Simulation summary

With r²SCAN, we obtain for interstitial carbon at an asymmetric 22° grain boundary in hexagonal close-packed ruthenium, boundary planes (10 -9 -1 7)/(5 -11 6 7) (101 sites prescreened with a machine-learned potential, this one at rank 63 from the most stable, 0.84 solute atoms per square nanometre) a min. C-Ru interatomic distance, d_min of 1.93 Å, a Bader-analysis charge state of the carbon solute (negative = electrons gained) of -0.73 e and an atomic volume of the C solute (Voronoi) of 10.4 Å^3.